Simulation summary

crystal & symmetry & case & method & remark & result & expt. \\
\hline
Ir$_{5}$FeMn$_{3}$Sc & No. 109 & - & DFT (PBE) & - & net moment 0.0 μB per atom & - \\
La2NCl2F & Ibam & - & r²SCANh & - & theoretical least direct gap 3.79 eV; density 5.20 g/cm³; energy above competing phases -56 meV/atom & - \\
CuY$_{2}$KSe$_{4}$ & No. 63 & - & DFT (r2SCAN) & - & energy of formation -1.8 eV per atom & - \\
Rh$_{2}$GdSiB & No. 107 & - & DFT (r2SCAN) & - & largest atomic moment 7.05 μB; magnetisation 0.00 T; size of the spin polarisation at Fermi level 0.0 %; lead of parallel spins over the best other order -4 meV per magnetic atom & - \\
10H-SiC & No. 156 & - & DFT (PBE) & - & energy of formation -0.2 eV per atom & SiC (β, cubic, F-43m): formation enthalpy = -65.3 kJ/mol, or -0.338 eV/atom (298 K) \\
TiNaO$_{2}$ & No. 59 & - & DFT (r2SCAN) & - & largest atomic moment 0.57 μB; magnetisation 0.00 T; size of the spin polarisation at Fermi level 0.0 %; lead of parallel spins over the best other order -50 meV per magnetic atom & - \\
LiNbF6 & R-3 & - & TASK & - & theoretical excess of the least direct gap over the band gap in TASK 0.03 eV & - \\
BaMg2P2 & P-3m1 & - & HSEsol & - & energy of formation -1.1 eV per atom & - \\
pyrite-type ZnF$_{2}$ & - & - & hybrid DFT (HSE06) & - & theoretical band gap 6.1 eV & ZnF2 (P42/mnm): band gap = 7.0 eV \\
FeCoSr$_{2}$O$_{6}$ & No. 139 & - & DFT (r2SCAN) & - & volume 11 Å³ per atom & - \\
LuAuTe2 & #33 & - & the learned potential PET-MAD & - & height above the crystal of the lowest other structure found, in a learned potential at its own relaxed structures 19 meV per atom & - \\
AlCa$_{3}$N$_{3}$ & No. 12 & - & DFT (PBE) & - & net moment 0.0 μB per atom & - \\
TlCaI3 & Pnma & - & r²SCAN+rVV10 & - & volume 40 Å³ per atom & - \\
NiLi$_{7}$N$_{2}$ & No. 166 & - & DFT (r2SCAN) & - & net moment 0.1 μB per atom & - \\
HgNaF$_{6}$ & No. 82 & - & DFT (r2SCAN) & - & density 4.52 g/cm³; cohesive energy 2.16 eV/atom & - \\
K$_2$P$_2$Ti & P$\bar{4}$m2, No. 115 & - & DFT (r2SCAN) & - & net moment 0.0 μB per atom & - \\
TcAl$_{4}$CdS$_{8}$ & No. 160 & - & r²SCAN+rVV10 & - & volume 19 Å³ per atom & - \\
LiBiS2 & I41/amd & - & DFT (PBE) & - & volume 22 Å³ per atom & - \\
TiCs$_{2}$S$_{3}$ & No. 63 & - & HSEsol & - & theoretical band gap 2.2 eV & - \\
K3MoF6 & Fm-3m & - & DFT (PBE) & - & net moment 0.0 μB per atom & - \\
Rh2Bi3Sb3 & R-3 & - & DFT (PBE) & - & volume 27 Å³ per atom & - \\
Co$_{2}$Mg$_{3}$Y$_{4}$ & No. 10 & - & DFT (r2SCAN) & - & energy of formation -0.1 eV per atom & - \\
NiCaO$_{3}$ & No. 186 & - & DFT (r2SCAN) & - & volume 11 Å³ per atom & - \\
IrOsYbB$_{2}$ & No. 15 & - & DFT (r2SCAN) & - & bulk modulus 197 GPa & - \\
Ga$_{2}$BeO$_{4}$ & No. 6 & - & DFT (r2SCAN) & - & volume 11 Å³ per atom & - \\
Pb$_{2}$Cs$_{2}$S$_{3}$ & No. 5 & - & hybrid DFT (HSE06) & - & theoretical least direct gap 2.45 eV & - \\
RaCl2 & Fm-3m & no spin & rev-vdW-DF2 & - & volume 35 Å³ per atom & - \\
HfMnCsAsS$_{2}$ & No. 63 & - & hybrid DFT (HSE06) & - & largest atomic moment 4.01 μB; magnetisation 0.00 T & - \\
CdRb$_{2}$SiS$_{4}$ & No. 121 & - & HSEsol & - & volume 25 Å³ per atom & - \\
TaTiU$_{2}$N$_{6}$ & No. 12 & - & DFT (r2SCAN) & the magnetic order is undecided & net moment 0.0 μB per atom & - \\
Li$_{3}$RbSiO$_{4}$ & No. 3 & - & DFT (r2SCAN) & - & energy of formation -2.4 eV per atom & - \\
CaGeSiO$_{5}$ & No. 15 & - & DFT (r2SCAN) & - & energy of formation -2.7 eV per atom & - \\